BaAu₂GeSe₃S [P1, no. 1]; r2SCAN+rVV10; distance to the next valence band 1.14 eV
SrCd(OH)₂Cl₂ [P3m1, no. 156]; r2SCAN+rVV10; mean Bader charge (Sr) 1.61 e; mean Bader charge (Cd) 1.32 e; mean Bader charge (O) -1.29 e; mean Bader charge (H) 0.58 e; mean Bader charge (Cl) -0.75 e
Pt₆GaSn [P4/mmm, no. 123]; DFT (r2SCAN); volume 15.6 Å³/atom
VMnRu₂ [P4/mmm, no. 123]; DFT (r2SCAN); magnetisation 0.84 T; spin polarisation at Fermi level 46 %
Hf₆MoPd [I4/mmm, no. 139]; DFT (r2SCAN); quadrupole coupling size (Pd) 67.2 MHz; highest NQR line (Pd) 20.2 MHz
Na4(O2)F6 [P-1]; hybrid DFT (HSE06); calculated band gap 1.43 eV
Ba₂Pt₄ZnGe₃ [P4̄m2, no. 115]; DFT (r2SCAN); interband ε2 (3 eV) 8.6; interband ε2 (5 eV) 6.0
Y₂Rh₅ZnGe₂ [P4/mbm, no. 127]; DFT (r2SCAN); shear modulus 54.2 GPa; Young's modulus 146 GPa; Poisson ratio 0.34; density 9.09 g/cm³; hydrostatic bulk modulus 154 GPa; universal anisotropy index 0.94
SrY₆Te₈ [Fm3̄m, no. 225]; r2SCAN+rVV10; states at the Fermi level 0.33 per eV per atom
SrLa₃Rh₈ [R3m, no. 160]; DFT (r2SCAN); nearest neighbours (Rh–Rh) 2.70 Å; nearest neighbours (La–Rh) 3.14 Å; nearest neighbours (Sr–Rh) 3.17 Å
Y₅Ru₂Bi [I4/mcm, no. 140]; DFT (r2SCAN); electrons per atom (filled shells, Y 4d) 2.0; band centre from the Fermi level (filled shells, Y 4d) -1.89 eV; electrons per atom (filled shells, Ru 4d) 7.6; band centre from the Fermi level (filled shells, Ru 4d) -1.86 eV; electrons per atom (filled shells, Bi 6s) 1.6; band centre from the Fermi level (filled shells, Bi 6s) -11.35 eV
ordered SnTe₀.₅S₁.₅ [C2/m, no. 12]; r2SCAN+rVV10; mean Bader charge (Sn) 1.48 e; mean Bader charge (Te) -0.35 e; mean Bader charge (S) -0.87 e
Sn₂SbTe [I4₁/amd, no. 141]; r2SCAN+rVV10; width of hyperbolic range 0.18 eV; mean interband ε2 from 800 to 2500 nm 43
Sn₃Te₂S [C2/c, no. 15]; r2SCAN+rVV10; states at the Fermi level per eV per atom of its element (Sn 5s) 0.00; states at the Fermi level per eV per atom of its element (Sn 5p) 0.003; states at the Fermi level per eV per atom of its element (Te 5s) 0.001; states at the Fermi level per eV per atom of its element (Te 5p) 0.001; states at the Fermi level per eV per atom of its element (S 3p) 0.00
HfPd5Ge [P4/mmm]; DFT (r2SCAN); states at the Fermi level per eV per atom of its element (Hf 5d) 0.12; states at the Fermi level per eV per atom of its element (Pd 4d) 0.11; states at the Fermi level per eV per atom of its element (Ge 4s) 0.067; states at the Fermi level per eV per atom of its element (Ge 4p) 0.35
TaNiB [Pnma, no. 62]; DFT (r2SCAN); formation energy -0.67 eV/atom
MgZr₂TiN [P4/mmm, no. 123]; DFT (r2SCAN); unscreened plasma energy of free electrons 2.83 eV; lowest plasmon 15.48 eV; sunlight absorbed by an opaque piece 46 %; daylight through a 10 nm film 25 %; width of hyperbolic range 0.00 eV; mean interband ε2 from 800 to 2500 nm 32
Cs4PbNp3O12 [Im-3m]; r2SCAN shifted to the HSE06 gap; refractive index at long wavelengths 2.16; electronic permittivity 4.67; refractive index at 589 nm 2.25; Abbe number 18; onset of direct absorption at 1 per μm 3.84 eV; calculated onset above band gap 0.56 eV
Cu2MnSnTe2S2 [C2]; r2SCAN shifted to the HSE06 gap; refractive index at long wavelengths 3.16; electronic permittivity 10.0; refractive index at 589 nm 3.22; birefringence at long wavelengths 0.256; birefringence at 589 nm 0.610; onset of direct absorption at 1 per μm 1.00 eV
Ba₃Sr₇Ca₂ [P2/m, no. 10]; DFT (r2SCAN); plasma frequency 1.07 eV; rms Fermi velocity 1.75 ×10⁵ m/s; resistivity times mean free path 83.8 ×10⁻¹⁶ Ω m²; lowest plasma frequency 0.90 eV; highest plasma frequency 1.17 eV; resistivity times mean free path along best axis 74.1 ×10⁻¹⁶ Ω m²
La₅AuIn₄ [P4/mmm, no. 123]; DFT (r2SCAN); plasma frequency 3.31 eV; rms Fermi velocity 4.20 ×10⁵ m/s; resistivity times mean free path 23.1 ×10⁻¹⁶ Ω m²; spin polarisation of current -7 %
Ba3Zn4Sn4 [Immm]; DFT (r2SCAN); interband ε2 (3 eV) 13; interband ε2 (5 eV) 5.9
ZnIn₁₄Sn [P4/mmm, no. 123]; DFT (r2SCAN); states at the Fermi level per eV per atom of its element (Zn 3d) 0.006; states at the Fermi level per eV per atom of its element (In 5s) 0.13; states at the Fermi level per eV per atom of its element (In 5p) 0.30; states at the Fermi level per eV per atom of its element (Sn 5s) 0.10; states at the Fermi level per eV per atom of its element (Sn 5p) 0.43
C₃₂H₂₄N₂O₈Rh₂ [C2/m, no. 12]; r2SCAN+rVV10; gap slope with pressure 112 meV/GPa; calculated gap slope with log volume -0.70 eV; calculated least direct gap slope with log volume -0.71 eV; hydrostatic bulk modulus 6.2 GPa
Na₂TlLaI₆ [R3, no. 146]; r2SCAN+rVV10; energy above hull 58 meV/atom; cohesive energy 3.15 eV/atom; density 4.58 g/cm³; formation energy with spin-orbit coupling -1.364 eV/atom
Y₃RuCu₂ [P4/mmm, no. 123]; DFT (r2SCAN); volume 20.4 Å³/atom
Tl₄SmDy₃S₈ [R3̄m, no. 166]; r2SCAN+rVV10 shifted to the HSE06 gap; refractive index at 589 nm (across c) 2.73; refractive index at 589 nm (along c) 2.82
Pd3Au2Al4 [C2/m]; DFT (r2SCAN); states at the Fermi level 0.23 per eV per atom
MnSb2O6Se [C2/c]; r2SCAN+U; shear modulus 20.3 GPa; Young's modulus 51.2 GPa; Poisson ratio 0.26; density 5.20 g/cm³; hydrostatic bulk modulus 33.3 GPa; universal anisotropy index 5.6
Ba₂Ru₂Si₂C [C2/m, no. 12]; DFT (r2SCAN); field gradient Vzz (Ba) -4.77 ×10²¹ V/m²; field gradient's asymmetry (Ba) 0.40; quadrupole coupling size (Ba) 27.2 MHz; highest NQR line (Ba) 14.0 MHz; field gradient Vzz (Ru) 3.74 ×10²¹ V/m²; field gradient's asymmetry (Ru) 0.88
C3H7N11O2 [Cc]; r2SCAN+rVV10 shifted to the HSE06 gap; refractive index at 589 nm (along b) 1.75; refractive index at 589 nm (at 27° from c) 1.94; refractive index at 589 nm (at 46° from a) 2.62
Sc₆Co₂Ni [Immm, no. 71]; DFT (r2SCAN); volume 18.6 Å³/atom